Simulation summary

amorphous In-Ga-Zn-O (In:Ga:Zn = 3:1:1), Ga atom (bonded to 4 O; 2.87 Å from the defect) at interstitial H (charge -1; as H on metal; nearest metals In at 1.9 Å, In at 2.0 Å, Zn at 2.7 Å, Ga at 2.9 Å and In at 3.4 Å) by r2SCAN (remark: such values missed their lab check; a learned potential made the glass; usually not the lowest form at this charge) -> quadrupole coupling C_Q of ⁷¹Ga -19.7 MHz, field-gradient asymmetry η 0.75
beta-gallia, Al substituting for Ga next to Be substituting for Ga (AlGa–BeGa), charge +1, spin 1, on the Ga site with 4 O at a mean 1.84 Å and the Ga site with 6 O at a mean 2.00 Å, about C1 symmetry, nucleus: Ga with 4 O at 1.81 to 1.93 Å, 3.37 Å from the atom with the most spin by HSE06 (remark: the sign means little, as η is near 1) -> quadrupole coupling eQVzz/h of ⁶⁹Ga 31.2 MHz, field-gradient asymmetry η 0.90
amorphous In-Zn oxide (In:Zn = 1:3), Zn atom (bonded to 4 O; 2.30 Å from the defect) at an O vacancy holding one H (charge -1; as H on metal; the missing O was bonded to 1 In and 3 Zn; nearest metals Zn at 1.3 Å, In at 2.0 Å, Zn at 2.1 Å, Zn at 2.3 Å and Zn at 3.1 Å) by r2SCAN (remark: not checked against measurements; a learned potential made the glass; it may ionize in a larger cell; metals trap two of the electrons, and in HSE06 such forms are almost never as stable as charge +1; without the cell's charged background, about 0.2 eV higher per unit of positive charge; with the core hole its sign may differ) -> initial-state Zn 1s binding-energy shift (relative to its element's mean in the defect-free film) 0.39 eV, initial-state Zn 1s binding-energy shift (relative to the same atom without the defect) 0.21 eV
monoclinic hafnium dioxide [P21/c, no. 14], W substituting for Hf next to H in an interstitial position (W_Hf–H_i), M_tot = 2 μ_B at q = -1, M_tot = 1 μ_B at q = -2, metastable state at q = -1 by HSE06 (remark: the host also self-traps holes; such energies were too low in their lab check) -> vertical emission energy if radiative (hole capture at charge -2) 3.34 eV
Cl substituting for Ir at the coincidence interface of IrAl(110) with Ta-terminated WC-type TaN(0001), substituting on the most open Ir site, one solute atom per 1.14 nm², matched at 9:16 surface cells, rotated by 5.9°, TaN strained by -0.4% and -4.2% by r2SCAN (remark: not checked against measurements; an idealized interface, with no sites tried inside the TaN) -> segregation energy from a substitutional site in bulk IrAl (negative if bound) -1.37 eV
clean Ru(0001) surface, band of the symmetric C-H stretch of CH2 bonded to C and three Ru (one mode per cell) at the reacting site after the step ZnEt* → Zn* + Et* (earlier: ZnEt2 dissociates at its bond to Et), cell covering 1.0 square nanometres by PBEsol (remark: not checked against measurements; the product may have lower forms) -> infrared intensity (per cell, field normal to the surface) 1.0 km/mol
La-doped antipolar orthorhombic Pbca HfO2 with 6.25% La on the cation sites and 1.56% charge-compensating O vacancies on the O sites, polar-phase (001) in-plane lattice, ε_∥ = -2%, this phase in its lowest-energy epitaxial orientation, single quasirandom Hf30La2O63 supercell by LDA (remark: not checked against measurements) -> energy relative to the polar Pca21 film -39.9 meV per formula unit
H-terminated Si(100)-(2×1) (one H per dimer atom), etch step (*Si)2(*SiH)SiH + F2(g) → (*Si)2SiHF + *SiHF (F2 breaking the Si-Si dimer bond; biaxially strained by +2%), computational cell spanning 1.23 nm² in the surface plane by rev-vdW-DF2//r2SCAN+rVV10 (remark: not checked against measurements) -> reaction energy (from the separated reactants to the product) -7.52 eV, reaction energy (from the separated reactants to the product, at the best site found) -7.61 eV
reaction (Cp)* → CHCHCHCHCH* on Al-terminated NiAl(100) by r2SCAN+rVV10//rev-vdW-DF2 (remark: the same calculation in rev-vdW-DF2 missed its lab check) -> activation barrier from the adsorbed reactant 1.66 eV
Sn on Ga's site with added H near the interface of amorphous Al2O3 on β-Ga2O3(-201), site 2.3 Å deep in the β-Ga2O3 layer from interface 1 by HSE06 (remark: one site in one model; its depth differs with its charge; not checked against measurements) -> binding energy (positive if bound) relative to a free H atom (Fermi level at the VBM of β-Ga2O3) 5.02 eV, binding energy (positive if bound) relative to a free H atom (Fermi level at mid-gap of β-Ga2O3) 2.92 eV, binding energy (positive if bound) relative to a free H atom (Fermi level at the CBM of β-Ga2O3) 0.83 eV
La in place of Al at the 180° domain wall on (10-10) in wurtzite AlN, the zigzag inversion boundary IDB*, charge 0, one defect per 185 Å² of wall by PBEsol on r2SCAN+rVV10 geometries (remark: not checked against measurements; a deeper place may be missing) -> binding energy to the wall (positive if they attract) 0.057 eV
ditantalum carbide [P-3m1, no. 164], Pd diffusion via vacancies, at a Ta lattice site with a paired Ta vacancy, rich limits bounded by the pure elements or by spontaneously forming vacancies, no competing compounds included by RPBE on r2SCAN geometries (remark: the same calculation in r2SCAN missed its lab check; diffusion in real samples may be far faster) -> activation energy of diffusion with equilibrium vacancies (Ta-rich) 7.50 eV, activation energy of diffusion with equilibrium vacancies (C-rich) 6.51 eV
Ru(C3H4N2)2(H2O)4²⁺ (aq), octahedral, singlet, ligand bound by 2 ring N, protonated at ring N ×2; ligand, in any protonation state: pyrazole by ωB97M-V/SMD//B3LYP-D4 with no outer waters -> intrinsic atomic orbital charge on Ru 0.86 e, mean intrinsic atomic orbital charge per pyrazole ligand 0.24 e, mean intrinsic atomic orbital charge per water ligand 0.17 e, intrinsic atomic orbital charge on the most positive H 0.436 e
beta-trisilicon tetranitride [P63/m, no. 176], Rh in an interstitial position (Rh_i), charge +1, spin 1, about S6 symmetry, nucleus: N with 3 Si at 1.76 Å and 1 Rh at 2.46 Å, 2.46 Å from the atom with the most spin, mean of 6 alike by HSE06 -> principal ¹⁴N hyperfine value (smallest in size) 5.19 MHz, principal ¹⁴N hyperfine value (middle in size) 5.21 MHz, principal ¹⁴N hyperfine value (largest in size) 10.7 MHz, core-polarization part of the isotropic ¹⁴N hyperfine coupling -1.46 MHz
amorphous InGaO_x (In/Ga = 1/5), O atom (bonded to 3 Ga; 3.24 Å from the defect) at an O vacancy (charge +2; the missing O was bonded to 3 Ga; nearest metals Ga at 1.6 Å, Ga at 2.4 Å, Ga at 3.1 Å, In at 3.3 Å and Ga at 3.6 Å) by LAK on r2SCAN geometries (remark: such values missed their lab check; a learned potential made the glass; includes a lasting rearrangement of the glass) -> quadrupole coupling C_Q of ¹⁷O 5.97 MHz
amorphous In-Ga-Zn oxide (In:Ga:Zn = 4:1:1), Ga atom (bonded to 4 O; 3.21 Å from the defect) at an O vacancy (charge 0; the missing O was bonded to 2 In, 1 Ga and 1 Zn; nearest metals Zn at 1.7 Å, Ga at 2.0 Å, In at 2.4 Å, In at 2.6 Å and Ga at 3.2 Å) by r2SCAN (remark: not checked against measurements; a learned potential made the glass; with the core hole its sign may differ) -> initial-state Ga 1s binding-energy shift (relative to its element's mean in the defect-free film) 0.27 eV, initial-state Ga 1s binding-energy shift (relative to the same atom without the defect) 0.24 eV
Ni(111) with adsorbed CH3CHO by detailed balance with unit sticking on rev-vdW-DF2 (remark: this method missed its lab check on binding energies) -> log10 of the desorption rate constant in s⁻¹ (200 °C) 9.1, log10 of the desorption rate constant in s⁻¹ (300 °C) 10.5, log10 of the desorption rate constant in s⁻¹ (400 °C) 11.5
single Cr atom adsorbed at the B step edge (triangular microfacet) of Ir(111) by r2SCAN+rVV10 -> energy at the step's foot relative to the terrace -0.738 eV
GeS2 in non-crystalline form, one Xe atom, diffusion bottleneck in a single cell, its center 2.39 Å from the closest atom of the guest-free glass, closest contact d(Xe–S) = 3.21 Å by rev-vdW-DF2 on r2SCAN+rVV10 geometries (remark: not checked against measurements; a learned potential made the glass; the top is approximate, as no saddle converged) -> barrier to permeation (highest point of the easiest path through the glass, relative to the free gas) 0.86 eV, barrier to diffusion (highest point of the easiest path through the glass, relative to the lowest site) 1.30 eV
amorphous InGaO_x (In/Ga = 2/1), O atom (bonded to 3 In and 1 Ga at 1.89 to 2.28 Å), melt-quench model no. 8, without defects by LAK on r2SCAN geometries (remark: such values missed their lab check; a learned potential made the glass) -> quadrupole coupling C_Q of ¹⁷O 2.81 MHz
m-zirconium oxide, Ca substituting for Zr next to an O vacancy defect (CaZr–VO), charge -1, spin 1/2, on the O site with 3 Zr at a mean 2.09 Å, about C1 symmetry, nucleus: O with 4 Zr at 2.16 to 2.27 Å, 2.21 Å from the atom with the most spin by HSE06 -> net p spin on the atom (in its PAW sphere) 0.005 electrons
gaseous Hf(tBu)(OMe)3, name: (tert-butyl)trimethoxohafnium by G0W0@ωB97X-D3(BJ)//ωB97X-D3(BJ) (remark: not checked against measurements) -> binding energy of occupied level 1 (counted from the highest, with levels of like energy grouped) 8.0 eV, binding energy of occupied level 2 (counted from the highest, with levels of like energy grouped) 10.2 eV, binding energy of occupied level 3 (counted from the highest, with levels of like energy grouped) 10.6 eV, binding energy of occupied level 4 (counted from the highest, with levels of like energy grouped) 11.0 eV, binding energy of occupied level 5 (counted from the highest, with levels of like energy grouped) 11.3 eV, binding energy of occupied level 6 (counted from the highest, with levels of like energy grouped) 12.7 eV
gallium(III) antimonide [F-43m, no. 216], compressed along the [111] axis, cell otherwise free to relax by r2SCAN -> volume change (at 12% compressive strain) -6.2 %, volume change (at 14% compressive strain) -7.3 %
hydroxylated α-Al2O3(0001) (15.3 bridging OH nm⁻²), reaction O-H* + Al2Cl6 → O-Al2Cl5* + HCl (first ligand exchange), calculated in a cell of 1.37 square nanometers by r2SCAN+rVV10 (remark: not checked against measurements; a bond of the adsorbed molecule has already changed) -> adsorption energy before reaction (negative if bound) -3.31 eV